Computed values

rock-salt AgCl (space group Fm-3m)
functional: PBE+D3(BJ)
average electronic part of the relative permittivity: 5.122
static refractive index n(0) averaged over directions: 2.263
birefringence Δn (n_e − n_o): 0.000
measured: electronic permittivity 4 (NaCl type, infrared reflectivity oscillator fit), refractive index 2.071 (chlorargyrite, at 589 nm)

monoclinic Al2PCl2Br (space group P2/m, no. 10), +1.5% shear strain between [001] and [010]
functional: PBE+D3(BJ)
average electronic part of the relative permittivity: 3.856